Calculations on Zr on C's site in 3C-SiC in F-43m (charge +2, Zr relaxed off the site, like an interstitial beside a vacancy, no free-carrier scattering, 1e20 defects/cm³) with HSE06 (partly with r²SCAN force constants) + T-matrix and Boltzmann transport (remark: the same calculation in r2SCAN missed its lab check on dopants that give free carriers; from a small supercell, whose images affect the defect strongly) yield a mode-averaged phonon scattering rate at 2 THz due solely to defect-induced mass disorder of 0.64 ns⁻¹, a mode-averaged phonon scattering rate at 3 THz due solely to defect-induced mass disorder of 4.5 ns⁻¹, a mode-averaged phonon scattering rate at 4 THz due solely to defect-induced mass disorder of 26 ns⁻¹, a mode-averaged phonon scattering rate at 6 THz due solely to defect-induced mass disorder of 330 ns⁻¹, a mode-averaged phonon scattering rate at 8 THz due solely to defect-induced mass disorder of 99 ns⁻¹ and a mode-averaged phonon scattering rate at 12 THz due solely to defect-induced mass disorder of 65 ns⁻¹.
With PBEsol (partly with r²SCAN force constants) + T-matrix and Boltzmann transport, we obtain for a substitutional beryllium impurity at the boron site in cubic BAs in F-43m (N_defect = 1e20 cm^-3, charge state -1, free-carrier scattering omitted) (remark: the same calculation in r2SCAN missed its lab check on dopants that give free carriers) a mode-averaged phonon scattering rate at 1.5 THz due solely to defect-induced mass disorder of 0.00014 ns⁻¹, a mode-averaged phonon scattering rate at 2 THz due solely to defect-induced mass disorder of 0.00046 ns⁻¹, a mode-averaged phonon scattering rate at 3 THz due solely to defect-induced mass disorder of 0.0027 ns⁻¹, a mode-averaged phonon scattering rate at 4 THz due solely to defect-induced mass disorder of 0.014 ns⁻¹, a mode-averaged phonon scattering rate at 6 THz due solely to defect-induced mass disorder of 0.030 ns⁻¹ and a mode-averaged phonon scattering rate at 8 THz due solely to defect-induced mass disorder of 0.0055 ns⁻¹.
With PBEsol (partly with r²SCAN force constants) + T-matrix and Boltzmann transport, we obtain for a substitutional boron impurity at the phosphorus site in zinc-blende InP (N_defect = 1e20 cm^-3, charge state -2, free-carrier scattering omitted) (remark: the same calculation in r2SCAN missed its lab check on dopants that give free carriers) a mode-averaged phonon scattering rate at 0.5 THz due solely to defect-induced mass disorder of 0.0018 ns⁻¹, a mode-averaged phonon scattering rate at 1 THz due solely to defect-induced mass disorder of 0.037 ns⁻¹, a mode-averaged phonon scattering rate at 1.5 THz due solely to defect-induced mass disorder of 0.36 ns⁻¹, a mode-averaged phonon scattering rate at 2 THz due solely to defect-induced mass disorder of 1.5 ns⁻¹ and a mode-averaged phonon scattering rate at 3 THz due solely to defect-induced mass disorder of 0.22 ns⁻¹.
Calculations on a substitutional yttrium impurity at the indium site in ZnInGaO4 in R3m (ordered host, 1×10²⁰ defects per cm³ in charge state 0) with HSE06 (partly with r²SCAN force constants) + T-matrix and Boltzmann transport (remark: the same calculation in r2SCAN missed its lab check; the real, disordered material conducts heat much less well) yield a mode-averaged phonon scattering rate at 0.5 THz due solely to defect-induced mass disorder of 0.00073 ns⁻¹, a mode-averaged phonon scattering rate at 1 THz due solely to defect-induced mass disorder of 0.011 ns⁻¹, a mode-averaged phonon scattering rate at 1.5 THz due solely to defect-induced mass disorder of 0.064 ns⁻¹, a mode-averaged phonon scattering rate at 2 THz due solely to defect-induced mass disorder of 0.19 ns⁻¹, a mode-averaged phonon scattering rate at 3 THz due solely to defect-induced mass disorder of 9.8 ns⁻¹ and a mode-averaged phonon scattering rate at 4 THz due solely to defect-induced mass disorder of 4.4 ns⁻¹.
Calculations on Bi on Ga's site in zinc-blende GaAs in F-43m (neutral, 1e20 defects/cm³) with HSE06 (partly with r²SCAN force constants) + T-matrix and Boltzmann transport (remark: the same calculation in r2SCAN missed its lab check; from a small supercell, whose images affect the defect strongly) yield a mode-averaged phonon scattering rate at 0.5 THz due solely to defect-induced mass disorder of 0.046 ns⁻¹, a mode-averaged phonon scattering rate at 1 THz due solely to defect-induced mass disorder of 1.3 ns⁻¹, a mode-averaged phonon scattering rate at 1.5 THz due solely to defect-induced mass disorder of 28 ns⁻¹, a mode-averaged phonon scattering rate at 2 THz due solely to defect-induced mass disorder of 69 ns⁻¹, a mode-averaged phonon scattering rate at 3 THz due solely to defect-induced mass disorder of 26 ns⁻¹ and a mode-averaged phonon scattering rate at 4 THz due solely to defect-induced mass disorder of 8.8 ns⁻¹.
Calculations on a substitutional boron impurity at the zinc site in B4 ZnO (N_defect = 1e20 cm^-3, charge state +1, free-carrier scattering omitted) with r²SCAN + T-matrix and Boltzmann transport (remark: this method missed its lab check on dopants that give free carriers; the longest shear waves are probably too slow) yield a mode-averaged phonon scattering rate at 0.5 THz due solely to defect-induced mass disorder of 0.0083 ns⁻¹ and a mode-averaged phonon scattering rate at 1 THz due solely to defect-induced mass disorder of 0.12 ns⁻¹.
Calculations on a substitutional chromium impurity at the indium site in bixbyite In2O3 in Ia-3 (C2-symmetric In site, charge +1, 2 unpaired electrons, no free-carrier scattering, 1e20 defects/cm³) with PBEsol (partly with r²SCAN force constants) + T-matrix and Boltzmann transport (remark: the same calculation in r2SCAN missed its lab check on dopants that give free carriers; leaves out scattering by the defect's spin or reorientation) yield a mode-averaged phonon scattering rate at 0.5 THz due solely to defect-induced mass disorder of 0.0050 ns⁻¹, a mode-averaged phonon scattering rate at 1 THz due solely to defect-induced mass disorder of 0.077 ns⁻¹, a mode-averaged phonon scattering rate at 1.5 THz due solely to defect-induced mass disorder of 0.38 ns⁻¹, a mode-averaged phonon scattering rate at 2 THz due solely to defect-induced mass disorder of 1.2 ns⁻¹, a mode-averaged phonon scattering rate at 3 THz due solely to defect-induced mass disorder of 6.3 ns⁻¹ and a mode-averaged phonon scattering rate at 4 THz due solely to defect-induced mass disorder of 23 ns⁻¹.
Calculations on Ca on Hf's site in monoclinic HfO2 in P21/c (charge -2, no free-carrier scattering, 1e20 defects/cm³) with r²SCAN + T-matrix and Boltzmann transport (remark: this method missed its lab check on dopants that give free carriers; the host's anharmonic force constants fit less well than usual) yield a mode-averaged phonon scattering rate at 1.5 THz due solely to defect-induced mass disorder of 0.62 ns⁻¹, a mode-averaged phonon scattering rate at 2 THz due solely to defect-induced mass disorder of 1.9 ns⁻¹, a mode-averaged phonon scattering rate at 3 THz due solely to defect-induced mass disorder of 11 ns⁻¹, a mode-averaged phonon scattering rate at 4 THz due solely to defect-induced mass disorder of 36 ns⁻¹, a mode-averaged phonon scattering rate at 6 THz due solely to defect-induced mass disorder of 50 ns⁻¹ and a mode-averaged phonon scattering rate at 8 THz due solely to defect-induced mass disorder of 23 ns⁻¹.
With r²SCAN + T-matrix and Boltzmann transport, we obtain for substitutional magnesium in diamond cubic Si (N_defect = 1e20 cm^-3, charge state -2, free-carrier scattering omitted) (remark: this method missed its lab check on dopants that give free carriers) a mode-averaged phonon scattering rate at 1 THz due solely to defect-induced mass disorder of 0.00048 ns⁻¹, a mode-averaged phonon scattering rate at 1.5 THz due solely to defect-induced mass disorder of 0.0025 ns⁻¹, a mode-averaged phonon scattering rate at 2 THz due solely to defect-induced mass disorder of 0.0088 ns⁻¹, a mode-averaged phonon scattering rate at 3 THz due solely to defect-induced mass disorder of 0.067 ns⁻¹, a mode-averaged phonon scattering rate at 4 THz due solely to defect-induced mass disorder of 0.45 ns⁻¹ and a mode-averaged phonon scattering rate at 6 THz due solely to defect-induced mass disorder of 1.1 ns⁻¹.
Calculations on substitutional cadmium in diamond (C) (q = +1, S = 3/2, without phonon–carrier scattering, n_def = 1×10²⁰ cm⁻³) with PBEsol (partly with r²SCAN force constants) + T-matrix and Boltzmann transport (remark: the same calculation in r2SCAN missed its lab check on dopants that give free carriers; leaves out scattering by the defect's spin or reorientation; from a small supercell, whose images affect the defect strongly) yield a mode-averaged phonon scattering rate at 4 THz due solely to defect-induced mass disorder of 5.7 ns⁻¹, a mode-averaged phonon scattering rate at 6 THz due solely to defect-induced mass disorder of 98 ns⁻¹, a mode-averaged phonon scattering rate at 8 THz due solely to defect-induced mass disorder of 870 ns⁻¹, a mode-averaged phonon scattering rate at 12 THz due solely to defect-induced mass disorder of 100 ns⁻¹, a mode-averaged phonon scattering rate at 16 THz due solely to defect-induced mass disorder of 60 ns⁻¹ and a mode-averaged phonon scattering rate at 24 THz due solely to defect-induced mass disorder of 80 ns⁻¹.
With PBEsol (partly with r²SCAN force constants) + T-matrix and Boltzmann transport, we obtain for a substitutional boron impurity at the magnesium site in B1 MgO (off-centre B configuration, q = -1, n_def = 1 × 10^20 cm^-3, phonon–electron scattering omitted) (remark: the same calculation in r2SCAN missed its lab check on dopants that give free carriers) a mode-averaged phonon scattering rate at 2 THz due solely to defect-induced mass disorder of 0.029 ns⁻¹, a mode-averaged phonon scattering rate at 3 THz due solely to defect-induced mass disorder of 0.15 ns⁻¹, a mode-averaged phonon scattering rate at 4 THz due solely to defect-induced mass disorder of 0.47 ns⁻¹, a mode-averaged phonon scattering rate at 6 THz due solely to defect-induced mass disorder of 2.4 ns⁻¹, a mode-averaged phonon scattering rate at 8 THz due solely to defect-induced mass disorder of 11 ns⁻¹ and a mode-averaged phonon scattering rate at 12 THz due solely to defect-induced mass disorder of 14 ns⁻¹.
With r²SCAN + T-matrix and Boltzmann transport, we obtain for a substitutional antimony impurity at the tin site in rutile SnO2 (N_defect = 1e20 cm^-3, charge state +1, free-carrier scattering omitted) (remark: this method missed its lab check on dopants that give free carriers) a mode-averaged phonon scattering rate at 1.5 THz due solely to defect-induced mass disorder of 0.00058 ns⁻¹, a mode-averaged phonon scattering rate at 2 THz due solely to defect-induced mass disorder of 0.0022 ns⁻¹, a mode-averaged phonon scattering rate at 3 THz due solely to defect-induced mass disorder of 0.023 ns⁻¹, a mode-averaged phonon scattering rate at 4 THz due solely to defect-induced mass disorder of 0.095 ns⁻¹, a mode-averaged phonon scattering rate at 6 THz due solely to defect-induced mass disorder of 0.097 ns⁻¹ and a mode-averaged phonon scattering rate at 8 THz due solely to defect-induced mass disorder of 0.059 ns⁻¹.
With HSE06 (partly with r²SCAN force constants) + T-matrix and Boltzmann transport, we obtain for a substitutional bismuth impurity at the gallium site in wurtzite GaN (with 1 × 10²⁰ cm⁻³ of charge-neutral defects) (remark: the same calculation in r2SCAN missed its lab check) a mode-averaged phonon scattering rate at 1 THz due solely to defect-induced mass disorder of 0.20 ns⁻¹, a mode-averaged phonon scattering rate at 1.5 THz due solely to defect-induced mass disorder of 1.3 ns⁻¹, a mode-averaged phonon scattering rate at 2 THz due solely to defect-induced mass disorder of 6.2 ns⁻¹, a mode-averaged phonon scattering rate at 3 THz due solely to defect-induced mass disorder of 130 ns⁻¹, a mode-averaged phonon scattering rate at 4 THz due solely to defect-induced mass disorder of 77 ns⁻¹ and a mode-averaged phonon scattering rate at 6 THz due solely to defect-induced mass disorder of 35 ns⁻¹.
With r²SCAN + T-matrix and Boltzmann transport, we obtain for a substitutional manganese impurity at the aluminum site in 2H-AlN (charge q = 0, 2S = 4, n_def = 1×10²⁰ cm⁻³) (remark: this method missed its lab check; leaves out scattering by the defect's spin or reorientation) a mode-averaged phonon scattering rate at 2 THz due solely to defect-induced mass disorder of 0.13 ns⁻¹, a mode-averaged phonon scattering rate at 3 THz due solely to defect-induced mass disorder of 0.81 ns⁻¹, a mode-averaged phonon scattering rate at 4 THz due solely to defect-induced mass disorder of 3.4 ns⁻¹, a mode-averaged phonon scattering rate at 6 THz due solely to defect-induced mass disorder of 49 ns⁻¹, a mode-averaged phonon scattering rate at 8 THz due solely to defect-induced mass disorder of 52 ns⁻¹ and a mode-averaged phonon scattering rate at 12 THz due solely to defect-induced mass disorder of 40 ns⁻¹.
Calculations on a substitutional zirconium impurity at the indium site in zinc-blende InAs in F-43m (N_defect = 1e20 cm^-3, charge state +1, free-carrier scattering omitted) with HSE06 (partly with r²SCAN force constants) + T-matrix and Boltzmann transport (remark: the same calculation in r2SCAN missed its lab check on dopants that give free carriers) yield a mode-averaged phonon scattering rate at 0.5 THz due solely to defect-induced mass disorder of 0.0024 ns⁻¹, a mode-averaged phonon scattering rate at 1 THz due solely to defect-induced mass disorder of 0.060 ns⁻¹, a mode-averaged phonon scattering rate at 1.5 THz due solely to defect-induced mass disorder of 0.93 ns⁻¹ and a mode-averaged phonon scattering rate at 2 THz due solely to defect-induced mass disorder of 3.3 ns⁻¹.
Calculations on a substitutional fluorine impurity at the arsenic site in zinc-blende AlAs in F-43m (neutral, off-site F, vacancy–interstitial-like, defect concentration 1×10²⁰ cm⁻³) with PBEsol (partly with r²SCAN force constants) + T-matrix and Boltzmann transport (remark: the same calculation in r2SCAN missed its lab check) yield a mode-averaged phonon scattering rate at 0.5 THz due solely to defect-induced mass disorder of 0.011 ns⁻¹, a mode-averaged phonon scattering rate at 1 THz due solely to defect-induced mass disorder of 0.18 ns⁻¹, a mode-averaged phonon scattering rate at 1.5 THz due solely to defect-induced mass disorder of 0.97 ns⁻¹, a mode-averaged phonon scattering rate at 2 THz due solely to defect-induced mass disorder of 4.0 ns⁻¹, a mode-averaged phonon scattering rate at 3 THz due solely to defect-induced mass disorder of 34 ns⁻¹ and a mode-averaged phonon scattering rate at 4 THz due solely to defect-induced mass disorder of 81 ns⁻¹.